Simulation summary

* alpha-Al2O3 (R-3c), F on O's site next to interstitial H, charge -1, spin 1/2, about C1 symmetry, nucleus: Al with 5 O at 1.85 to 2.13 Å, with the most spin: DD-PBE0 on HSE06 geometries (remark: this charge is never the stable one; the isotropic part lacks core polarization) isotropic ²⁷Al hyperfine coupling a 962 MHz, axial ²⁷Al hyperfine coupling b (A∥ = a + 2b) 31.7 MHz
* wurtzite AlN (P63mc), P on Al's site, charge -3, spin 1/2, about C1 symmetry, nucleus: Al with 4 N at 1.86 to 1.96 Å and 1 P at 2.43 Å, 2.43 Å from the atom with the most spin: DD-PBE0 on HSE06 geometries (remark: this charge is never the stable one; the isotropic part lacks core polarization) isotropic ²⁷Al hyperfine coupling a 29.7 MHz, axial ²⁷Al hyperfine coupling b (A∥ = a + 2b) 9.00 MHz